Relaxed structures from a DFT study of interstitial C near the interface of nitrided SiO2 on 4H-SiC(11-20)

They can include metastable forms and reference structures, such as a clean host or a free molecule. Learned potentials proposed many of the starting structures, and made any amorphous part.

A periodic cell (C69H4N12O60Si107, charge +2), relaxed in r2SCAN:
252
Lattice="10.6618 0 0 0 10.0772 0 0.2082 1.0451 27.3764" pbc="T T T"
Si 2.608 0.093 0.524
C 2.68 2.041 0.472
Si 0.879 2.832 0.581
Si 4.805 5.424 0.56
Si 9.832 5.388 0.617
Si 8.041 0.416 0.706
Si 0.905 7.816 0.727
Si 6.258 7.878 0.691
C 6.322 9.727 0.684
Si 6.275 2.841 0.756
N 0.739 4.614 0.766
N 4.655 7.112 0.839
N 0.987 9.569 0.834
N 7.852 2.162 0.911
N 6.287 4.617 0.861
N 9.981 7.122 0.891
C 0.033 2.118 2.119
Si 3.502 2.401 2.136
C 3.063 4.246 2.112
C 8.924 4.673 2.133
Si 1.51 5.285 2.15
C 3.611 9.657 2.107
Si 0.073 0.222 2.161
Si 5.395 0.251 2.191
C 5.327 2.158 2.224
Si 8.901 2.782 2.183
Si 7.194 5.311 2.218
C 1.866 7.115 2.189
C 7.205 7.193 2.155
Si 3.648 7.748 2.188
Si 8.983 7.81 2.186
C 8.962 9.706 2.15
C 4.085 4.962 2.293
Si 2.707 0.174 3.733
Si 8.084 0.262 3.739
C 2.669 2.083 3.741
C 8.06 2.162 3.749
Si 0.889 2.728 3.726
Si 6.336 7.844 3.746
C 0.933 9.675 3.73
C 6.296 9.719 3.725
Si 6.269 2.766 3.776
C 0.898 4.632 3.762
C 6.358 4.668 3.788
Si 9.785 5.293 3.752
C 4.543 7.249 3.78
C 9.829 7.187 3.75
Si 0.954 7.789 3.759
Si 4.687 5.417 3.987
Si 0.062 0.238 5.296
Si 5.402 0.251 5.288
C 0.047 2.131 5.275
C 5.385 2.146 5.288
Si 3.613 2.754 5.284
Si 8.937 2.761 5.308
C 3.622 4.656 5.283
C 8.959 4.652 5.298
Si 1.834 5.294 5.292
Si 7.213 5.298 5.347
C 1.849 7.182 5.28
C 7.187 7.19 5.282
Si 3.618 7.828 5.325
Si 8.962 7.815 5.305
C 3.619 9.701 5.273
C 8.948 9.698 5.277
C 2.723 2.15 6.814
C 8.051 2.146 6.833
Si 0.945 2.765 6.828
Si 6.277 2.77 6.845
C 0.96 4.654 6.818
C 6.283 4.661 6.838
Si 9.85 5.292 6.846
C 4.511 7.183 6.833
C 9.846 7.185 6.825
Si 0.957 7.808 6.839
Si 6.289 7.814 6.836
C 0.954 9.695 6.826
C 6.282 9.699 6.814
Si 2.724 10.333 6.836
Si 8.061 10.329 6.835
Si 4.506 5.289 6.872
C 5.385 2.148 8.358
C 10.722 2.143 8.357
Si 3.611 2.768 8.383
Si 8.945 2.768 8.386
C 3.612 4.656 8.373
C 8.95 4.657 8.364
Si 1.838 5.289 8.378
Si 7.177 5.294 8.388
C 1.847 7.182 8.355
C 7.179 7.186 8.352
Si 3.619 7.812 8.387
Si 8.955 7.809 8.375
C 3.615 9.701 8.361
C 8.951 9.697 8.361
Si 0.064 10.327 8.387
Si 5.393 10.332 8.367
C 2.718 2.145 9.914
C 8.051 2.146 9.913
Si 0.939 2.764 9.917
Si 6.274 2.773 9.908
C 0.946 4.652 9.899
C 6.282 4.662 9.905
Si 4.508 5.293 9.92
Si 9.832 5.285 9.92
C 4.517 7.189 9.908
C 9.847 7.18 9.894
Si 0.961 7.805 9.907
Si 6.294 7.813 9.903
C 0.953 9.694 9.923
C 6.285 9.699 9.883
Si 2.728 10.327 9.926
Si 8.063 10.329 9.915
C 10.711 2.139 11.443
C 5.389 2.158 11.426
C 3.626 4.666 11.441
Si 1.841 5.278 11.444
C 1.857 7.184 11.418
C 7.185 7.192 11.421
Si 8.972 7.81 11.441
C 8.947 9.701 11.445
Si 5.405 10.334 11.427
Si 3.6 2.774 11.471
Si 8.928 2.756 11.478
C 8.931 4.65 11.451
Si 7.16 5.297 11.456
Si 3.637 7.81 11.466
C 3.618 9.706 11.459
Si 10.724 10.319 11.489
C 8.027 2.136 13.045
C 2.674 2.155 13.041
Si 0.898 2.731 13.022
Si 6.259 2.781 12.993
C 0.938 4.635 12.98
C 6.273 4.671 13.022
Si 4.489 5.301 13.013
Si 9.851 5.293 12.972
C 4.559 7.183 13.02
C 9.894 7.18 12.963
Si 1.001 7.798 12.984
Si 6.324 7.808 12.989
C 6.299 9.702 12.956
Si 2.711 10.347 13.018
Si 8.075 10.309 13.023
C 0.957 9.686 13.077
N 2.021 7.114 14.241
N 10.581 2.012 14.326
N 5.229 2.151 14.258
N 3.498 4.634 14.316
N 7.329 7.146 14.28
N 9.016 9.588 14.349
Si 1.889 5.38 14.423
Si 5.351 10.465 14.382
Si 3.65 2.882 14.481
C 9.005 4.677 14.549
Si 7.248 5.386 14.48
Si 3.595 7.831 14.494
Si 8.941 7.827 14.451
C 3.654 9.696 14.489
Si 8.999 2.775 14.551
Si 10.605 10.336 14.57
H 3.146 10.053 15.395
O 6.357 10.118 15.582
O 0.923 5.16 15.733
H 8.415 2.275 15.812
O 6.466 4.923 15.812
O 9.651 7.117 15.754
Si 9.984 5.506 15.926
O 4.192 7.318 15.91
O 3.147 2.523 15.999
O 0.454 9.886 16.07
O 4.162 4.678 17.128
Si 5.746 5.042 17.239
Si 6.403 10.01 17.166
Si 3.339 3.321 17.42
O 9.533 5.046 17.408
Si 4.649 7.588 17.438
O 5.146 9.113 17.628
O 7.788 9.328 17.57
Si 0.54 9.96 17.706
O 6.419 1.404 17.78
O 5.854 6.559 17.77
O 0.397 1.435 18.102
O 1.898 3.58 18.075
O 1.962 9.418 18.248
O 6.413 3.99 18.26
O 4.221 2.497 18.512
O 3.436 7.32 18.47
O 10.091 9.132 18.563
Si 5.83 2.556 18.718
Si 0.942 2.651 18.992
Si 9.867 5 18.988
Si 8.536 9.267 18.993
O 0.425 6.025 19.316
Si 2.739 8.494 19.331
O 10.317 3.516 19.441
O 7.896 8.004 19.77
O 8.609 5.463 19.91
O 8.267 10.566 19.936
O 3.927 9.321 20.052
O 1.82 2.138 20.25
O 6.3 2.307 20.231
O 1.779 7.899 20.497
Si 0.656 6.774 20.734
Si 8.429 6.848 20.746
Si 7.202 1.173 20.949
O 9.891 7.374 21.241
Si 4.553 9.777 21.456
O 6.143 10.115 21.455
Si 2.36 1.83 21.716
O 3.752 1.04 21.85
O 1.038 5.698 21.901
O 7.441 6.626 22.006
O 8.048 1.917 22.126
O 1.178 0.98 22.453
O 4.266 8.586 22.523
O 2.651 3.171 22.597
O 9.668 4.087 22.613
O 6.984 4.193 22.896
Si 8.31 3.254 22.999
Si 10.827 5.12 23.133
Si 6.804 5.769 23.226
O 5.271 6.282 23.506
Si 4.903 7.852 23.794
O 10.156 6.313 23.975
Si 1.032 10.835 24.037
O 6.331 8.534 24.08
Si 2.311 3.378 24.154
O 1.164 4.491 24.24
O 10.148 10.735 24.438
O 1.873 9.541 24.492
O 8.563 2.795 24.553
O 7.62 5.974 24.629
O 1.717 2.018 24.81
Si 9.032 6.638 25.048
O 8.862 8.243 24.983
O 7.561 10.521 25.029
O 3.585 3.799 25.066
O 3.962 8.121 25.114
Si 8.894 1.345 25.164
Si 7.421 8.932 25.159
Si 2.814 9.096 25.71
Si 4.038 3.976 26.583
O 9.388 6.124 26.556
O 6.946 8.394 26.626
O 3.385 10.396 26.585
H 0.352 3.542 26.731
O 9.181 1.343 26.763
O 5.595 3.494 26.809
O 1.854 8.315 26.769
O 4.102 5.614 26.916
H 5.992 11.102 27.163

A periodic cell (C69H4N12O60Si107, charge +2), relaxed in r2SCAN:
252
Lattice="10.6618 0 0 0 10.0772 0 0.2082 1.0451 27.3764" pbc="T T T"
C 2.714 2.127 0.537
Si 2.628 0.169 0.559
Si 0.939 2.871 0.597
Si 10.002 5.405 0.595
Si 6.173 7.853 0.634
Si 8.018 0.406 0.689
Si 0.945 7.86 0.74
C 6.292 9.709 0.656
Si 6.263 2.845 0.764
N 0.895 4.643 0.797
Si 4.574 5.306 0.762
N 1.001 9.617 0.837
N 7.841 2.156 0.9
N 6.206 4.609 0.932
N 4.622 7.047 0.901
N 10.023 7.148 0.874
Si 7.347 5.416 1.923
C 0.034 2.139 2.119
Si 8.908 2.777 2.145
C 9.006 4.672 2.055
C 7.217 7.242 2.08
Si 9.008 7.835 2.148
C 3.599 9.651 2.115
C 8.962 9.721 2.138
Si 5.351 0.219 2.156
Si 0.078 0.251 2.155
C 5.307 2.103 2.197
Si 3.538 2.72 2.173
C 3.528 4.631 2.176
Si 1.777 5.281 2.163
C 1.862 7.157 2.208
Si 3.627 7.758 2.186
Si 2.707 0.211 3.705
Si 8.079 0.231 3.723
C 2.679 2.115 3.719
C 8.04 2.159 3.74
Si 0.901 2.753 3.715
C 0.927 4.65 3.733
C 6.835 5.027 3.709
Si 9.835 5.302 3.708
C 9.816 7.197 3.733
Si 0.951 7.802 3.747
Si 6.292 7.789 3.716
C 0.927 9.692 3.731
C 6.27 9.685 3.715
Si 6.198 2.458 3.762
C 5.793 4.313 3.777
Si 4.192 5.302 3.765
C 4.499 7.15 3.76
Si 0.062 0.247 5.286
C 5.337 2.08 5.327
C 10.7 2.14 5.269
Si 3.553 2.726 5.292
Si 8.928 2.753 5.304
C 3.532 4.627 5.332
C 8.995 4.65 5.29
Si 1.764 5.279 5.312
C 1.82 7.17 5.287
C 7.181 7.236 5.296
Si 3.597 7.794 5.306
Si 8.973 7.831 5.291
C 3.59 9.672 5.262
C 8.942 9.706 5.274
Si 5.367 10.262 5.301
Si 7.33 5.405 5.494
C 2.695 2.126 6.83
C 8.038 2.14 6.83
Si 6.266 2.75 6.841
Si 0.921 2.751 6.836
C 0.934 4.64 6.848
C 6.269 4.654 6.809
Si 4.479 5.29 6.844
C 4.493 7.179 6.83
C 9.829 7.179 6.825
Si 0.944 7.805 6.84
C 0.933 9.69 6.828
C 6.269 9.69 6.826
Si 2.707 10.311 6.834
Si 8.05 10.322 6.834
Si 9.854 5.288 6.87
Si 6.26 7.82 6.855
C 5.371 2.146 8.358
C 10.7 2.134 8.365
Si 3.592 2.76 8.383
Si 8.927 2.758 8.39
C 3.605 4.65 8.366
C 8.927 4.65 8.368
Si 1.829 5.283 8.388
Si 7.156 5.285 8.401
C 1.831 7.176 8.359
C 7.161 7.175 8.355
Si 3.603 7.804 8.388
Si 8.94 7.804 8.377
C 3.601 9.691 8.364
C 8.933 9.69 8.362
Si 5.375 10.327 8.374
Si 10.71 10.318 8.389
C 2.703 2.138 9.918
C 8.033 2.139 9.916
Si 0.923 2.756 9.922
Si 6.257 2.764 9.912
C 0.932 4.645 9.905
C 6.262 4.652 9.907
Si 4.489 5.285 9.92
Si 9.818 5.279 9.926
C 4.501 7.181 9.91
C 9.831 7.174 9.894
Si 0.947 7.799 9.911
Si 6.275 7.806 9.91
C 0.938 9.687 9.926
C 6.269 9.693 9.887
Si 2.713 10.32 9.928
Si 8.047 10.322 9.919
C 10.696 2.132 11.448
C 5.372 2.15 11.429
C 3.61 4.659 11.442
C 1.841 7.177 11.421
C 7.17 7.186 11.423
Si 8.957 7.804 11.444
C 8.932 9.695 11.447
Si 5.389 10.327 11.433
Si 8.913 2.749 11.482
Si 3.583 2.768 11.476
C 8.916 4.643 11.454
Si 1.825 5.271 11.45
Si 7.145 5.291 11.46
Si 3.621 7.803 11.468
C 3.603 9.699 11.462
Si 10.71 10.312 11.494
C 2.659 2.149 13.046
C 8.012 2.129 13.048
Si 0.883 2.725 13.028
Si 6.244 2.775 12.996
C 0.923 4.629 12.985
C 6.258 4.664 13.022
Si 4.474 5.295 13.015
Si 9.837 5.287 12.977
C 4.544 7.177 13.02
C 9.88 7.174 12.964
Si 0.986 7.793 12.989
Si 6.309 7.802 12.993
C 6.284 9.695 12.959
Si 2.696 10.341 13.023
Si 8.06 10.302 13.028
C 0.942 9.681 13.082
N 2.008 7.109 14.243
N 10.565 2.007 14.329
N 5.215 2.145 14.26
N 3.483 4.629 14.317
N 7.315 7.14 14.28
Si 1.875 5.375 14.428
N 9.003 9.582 14.352
Si 5.34 10.46 14.389
Si 3.636 2.877 14.488
Si 7.233 5.381 14.482
Si 3.582 7.825 14.496
Si 8.927 7.821 14.454
C 3.642 9.691 14.493
Si 8.984 2.77 14.555
C 8.99 4.671 14.552
Si 10.591 10.331 14.578
H 3.133 10.045 15.4
O 6.353 10.119 15.583
O 0.908 5.155 15.736
H 8.399 2.269 15.815
O 6.448 4.919 15.811
O 9.638 7.111 15.754
Si 9.969 5.5 15.932
O 4.187 7.311 15.906
O 3.137 2.518 16.005
O 0.44 9.886 16.077
O 4.149 4.676 17.129
Si 5.732 5.041 17.242
Si 6.397 10.012 17.17
Si 3.328 3.318 17.428
O 9.515 5.039 17.41
Si 4.64 7.588 17.435
O 5.136 9.113 17.618
O 7.78 9.333 17.581
Si 0.529 9.966 17.716
O 6.407 1.408 17.779
O 5.843 6.559 17.768
O 0.375 1.441 18.106
O 1.887 3.577 18.079
O 6.404 3.992 18.259
O 1.959 9.437 18.253
O 4.214 2.498 18.519
O 3.42 7.327 18.458
O 10.084 9.132 18.57
Si 5.823 2.558 18.724
Si 0.93 2.653 19.001
Si 9.857 5.007 18.991
Si 8.529 9.271 19.006
O 0.415 6.039 19.298
Si 2.739 8.505 19.329
O 10.311 3.526 19.449
O 7.885 8.011 19.784
O 8.602 5.472 19.913
O 8.266 10.575 19.943
O 3.938 9.313 20.049
O 6.301 2.317 20.233
O 1.807 2.132 20.254
O 1.775 7.909 20.489
Si 0.654 6.782 20.721
Si 8.426 6.854 20.758
Si 7.204 1.186 20.958
O 9.893 7.383 21.233
Si 4.556 9.772 21.459
O 6.143 10.129 21.458
Si 2.349 1.821 21.722
O 3.741 1.029 21.844
O 1.044 5.697 21.873
O 7.454 6.625 22.026
O 8.052 1.937 22.128
O 1.17 0.969 22.457
O 4.283 8.575 22.52
O 2.64 3.161 22.6
O 9.678 4.106 22.629
O 6.996 4.205 22.931
Si 8.323 3.267 23.014
Si 0.185 5.143 23.126
Si 6.83 5.782 23.266
O 5.298 6.295 23.555
Si 4.937 7.874 23.806
O 10.191 6.361 23.944
O 6.388 8.539 24.02
Si 1.025 10.84 24.045
Si 2.306 3.384 24.159
O 1.193 4.532 24.233
O 10.14 10.708 24.437
O 1.904 9.577 24.512
O 8.585 2.792 24.559
O 7.681 5.981 24.652
O 1.661 2.048 24.811
O 8.888 8.261 25.025
O 7.559 10.525 25.031
O 3.593 3.752 25.067
Si 9.093 6.659 25.053
O 4.026 8.217 25.128
Si 7.432 8.932 25.147
Si 8.899 1.337 25.164
Si 2.861 9.165 25.732
O 9.527 6.136 26.543
Si 4.038 4 26.581
O 6.895 8.382 26.583
O 3.403 10.482 26.603
O 9.18 1.333 26.765
O 5.593 3.491 26.821
H 0.388 3.606 26.752
O 4.122 5.626 26.842
O 1.912 8.367 26.789
H 5.967 1.048 27.147

A periodic cell (C69H4N12O60Si107, charge +3, net moment 1 μB), relaxed in r2SCAN:
252
Lattice="10.6618 0 0 0 10.0772 0 0.2082 1.0451 27.3764" pbc="T T T"
C 2.711 2.128 0.534
Si 2.624 0.171 0.553
Si 0.937 2.873 0.591
Si 10 5.407 0.59
Si 6.168 7.855 0.628
Si 8.016 0.407 0.683
Si 0.942 7.862 0.737
C 6.29 9.711 0.654
Si 6.262 2.846 0.756
N 0.891 4.644 0.798
Si 4.57 5.308 0.755
N 0.999 9.618 0.838
N 7.839 2.157 0.899
N 6.203 4.61 0.927
N 4.619 7.048 0.902
N 10.021 7.149 0.875
Si 7.344 5.417 1.914
Si 5.348 0.221 2.15
Si 0.075 0.253 2.15
C 0.032 2.141 2.119
Si 8.907 2.779 2.139
C 9.003 4.674 2.055
C 7.213 7.243 2.08
Si 9.004 7.837 2.144
C 3.596 9.653 2.115
C 8.959 9.722 2.138
C 5.304 2.105 2.194
Si 3.536 2.722 2.166
C 3.525 4.632 2.173
Si 1.774 5.283 2.159
C 1.858 7.159 2.21
Si 3.623 7.76 2.182
Si 2.704 0.214 3.699
Si 8.077 0.233 3.718
C 2.677 2.117 3.718
C 8.039 2.161 3.74
Si 0.899 2.756 3.709
C 0.925 4.652 3.733
C 6.831 5.028 3.706
Si 9.832 5.304 3.702
C 9.813 7.199 3.734
Si 0.947 7.804 3.743
Si 6.289 7.792 3.71
C 0.925 9.694 3.731
C 6.268 9.688 3.714
Si 6.197 2.46 3.755
C 5.789 4.314 3.772
Si 4.189 5.305 3.758
C 4.495 7.152 3.761
Si 0.06 0.25 5.28
C 5.336 2.082 5.326
C 10.699 2.143 5.27
Si 3.552 2.728 5.285
Si 8.927 2.756 5.298
C 3.53 4.629 5.331
C 8.995 4.653 5.291
Si 1.762 5.28 5.307
C 1.817 7.172 5.289
C 7.178 7.239 5.296
Si 3.594 7.797 5.301
Si 8.969 7.834 5.285
C 3.588 9.675 5.262
C 8.94 9.708 5.274
Si 5.365 10.264 5.294
Si 7.329 5.407 5.483
C 2.695 2.128 6.83
C 8.037 2.143 6.831
Si 0.92 2.753 6.83
Si 6.265 2.752 6.833
C 6.269 4.657 6.807
Si 4.477 5.292 6.836
C 4.49 7.181 6.831
C 9.827 7.182 6.826
Si 0.94 7.809 6.835
Si 6.258 7.823 6.848
C 0.932 9.692 6.829
C 6.267 9.692 6.825
Si 2.705 10.314 6.827
Si 8.047 10.325 6.826
C 0.933 4.643 6.85
Si 9.852 5.289 6.862
C 5.371 2.148 8.358
C 10.7 2.137 8.368
Si 3.591 2.762 8.377
Si 8.925 2.76 8.384
C 3.605 4.652 8.367
C 8.927 4.652 8.37
Si 1.827 5.284 8.382
Si 7.152 5.286 8.392
C 1.829 7.178 8.362
C 7.159 7.177 8.356
Si 3.603 7.807 8.383
Si 8.936 7.808 8.37
C 3.599 9.694 8.366
C 8.932 9.693 8.361
Si 5.374 10.33 8.366
Si 10.709 10.322 8.382
C 2.704 2.14 9.92
C 8.033 2.142 9.919
Si 0.921 2.758 9.919
Si 6.253 2.766 9.907
C 0.933 4.648 9.908
C 6.263 4.654 9.907
Si 4.486 5.286 9.914
Si 9.815 5.279 9.921
C 4.499 7.182 9.913
C 9.829 7.174 9.894
Si 0.946 7.804 9.91
Si 6.276 7.81 9.905
C 0.936 9.691 9.929
C 6.267 9.695 9.886
Si 2.715 10.323 9.923
Si 8.046 10.325 9.912
C 5.373 2.152 11.43
C 3.612 4.661 11.444
Si 1.821 5.271 11.45
C 1.842 7.176 11.424
C 7.172 7.183 11.423
Si 8.959 7.807 11.445
C 8.936 9.695 11.445
Si 5.391 10.33 11.43
C 10.698 2.136 11.453
Si 8.909 2.749 11.482
Si 3.579 2.77 11.476
C 8.921 4.645 11.458
Si 7.14 5.288 11.457
Si 3.627 7.807 11.472
C 3.601 9.7 11.467
Si 10.714 10.318 11.493
Si 0.881 2.726 13.034
Si 6.239 2.775 12.998
C 0.93 4.632 12.992
C 6.262 4.664 13.022
Si 4.473 5.295 13.017
Si 9.831 5.281 12.983
C 4.547 7.176 13.024
C 9.886 7.173 12.963
Si 0.994 7.802 13.003
Si 6.315 7.806 12.996
C 6.287 9.695 12.956
Si 2.704 10.348 13.029
Si 8.06 10.308 13.027
C 8.014 2.13 13.052
C 2.663 2.152 13.05
C 0.943 9.683 13.086
N 2.02 7.111 14.243
N 10.567 2.008 14.335
N 5.217 2.144 14.262
N 3.484 4.629 14.317
N 7.326 7.138 14.278
N 9.017 9.576 14.34
Si 1.879 5.375 14.44
Si 5.351 10.462 14.399
Si 3.638 2.877 14.503
Si 7.233 5.374 14.49
Si 3.594 7.829 14.512
Si 8.93 7.817 14.477
C 3.648 9.695 14.498
Si 8.984 2.77 14.567
C 8.994 4.67 14.559
Si 10.608 10.339 14.598
H 3.153 10.044 15.416
O 6.375 10.107 15.577
O 0.913 5.161 15.741
H 8.398 2.26 15.822
O 6.443 4.923 15.811
O 9.649 7.109 15.761
O 4.199 7.309 15.91
O 3.135 2.519 16.011
Si 9.973 5.495 15.952
O 0.445 9.88 16.084
O 4.15 4.673 17.124
Si 6.408 10.012 17.174
Si 5.731 5.039 17.253
Si 3.328 3.318 17.443
O 9.512 5.031 17.417
Si 4.646 7.589 17.448
O 5.14 9.117 17.606
O 7.79 9.331 17.58
Si 0.535 9.964 17.735
O 6.408 1.416 17.757
O 5.849 6.559 17.769
O 0.377 1.442 18.099
O 1.884 3.575 18.081
O 6.408 3.987 18.257
O 1.967 9.434 18.255
O 4.219 2.496 18.521
O 3.42 7.326 18.456
O 10.087 9.125 18.571
Si 5.829 2.552 18.726
Si 0.928 2.649 19.009
Si 9.853 5.002 19.007
Si 8.532 9.265 19.015
O 0.412 6.033 19.301
Si 2.742 8.501 19.339
O 10.304 3.517 19.45
O 7.881 8.004 19.781
O 8.594 5.469 19.915
O 8.269 10.573 19.94
O 3.949 9.302 20.049
O 6.309 2.306 20.229
O 1.807 2.124 20.252
O 1.772 7.905 20.488
Si 0.651 6.778 20.726
Si 8.42 6.851 20.765
Si 7.209 1.179 20.966
O 9.89 7.382 21.23
Si 4.561 9.769 21.463
O 6.148 10.121 21.457
Si 2.352 1.815 21.723
O 3.749 1.032 21.831
O 1.042 5.693 21.875
O 7.449 6.622 22.029
O 8.055 1.934 22.13
O 1.176 0.956 22.454
O 4.279 8.577 22.526
O 2.635 3.157 22.597
O 9.675 4.106 22.624
O 6.994 4.2 22.933
Si 8.323 3.266 23.016
Si 0.182 5.138 23.128
Si 6.824 5.777 23.269
O 5.293 6.292 23.556
Si 4.936 7.871 23.809
O 10.187 6.357 23.944
O 6.388 8.536 24.018
Si 1.024 10.832 24.043
Si 2.302 3.378 24.156
O 1.188 4.525 24.235
O 10.139 10.702 24.433
O 1.902 9.569 24.514
O 8.589 2.79 24.56
O 7.676 5.978 24.655
O 1.66 2.041 24.81
O 8.887 8.258 25.028
O 7.558 10.524 25.034
O 3.59 3.748 25.064
Si 9.088 6.657 25.052
O 4.029 8.214 25.134
Si 7.431 8.931 25.145
Si 8.901 1.334 25.161
Si 2.862 9.162 25.731
O 9.522 6.134 26.544
Si 4.036 4 26.573
O 6.892 8.38 26.582
O 3.402 10.48 26.604
O 9.182 1.332 26.764
O 5.59 3.491 26.818
H 0.381 3.606 26.75
O 4.117 5.625 26.839
O 1.914 8.365 26.794
H 5.965 1.049 27.144
